Al5As3Sb2 (space group R3m) | PBEsol | lowest zone-center optical phonon frequency (negative if imaginary): 39.57 cm^-1
monoclinic Re3Cl8F (space group C2/m), middle pair | GW (G₀W₀@r2SCAN) (remark: doubtful: the cell may not be fully relaxed) | calculated width of the largest electronic gap close to EF: 2.072 eV | calculated electronic gap between occupied and empty levels: 2.072 eV